Calculated properties

Within DFT (r2SCAN), Ba2InPaO6 (space group Fm-3m) is found to have a formation energy of -3.14 eV/atom.
Li₂TiVO₄ (space group P2/m, #10) was studied in r²SCAN+U, where its largest atomic moment equals 1.93 μB, its magnetisation equals 0.00 T and its lead of parallel spins over the best other order equals -57 meV per magnetic atom.